Simulation summary

[DFT-LDA] IrRh2Pt12 (I4/m) (remark: doubtful: it includes the strain energy of another functional's geometry): mixing enthalpy with respect to I4/m RhPt4 and I4/m IrPt4 = -1.294 meV atom⁻¹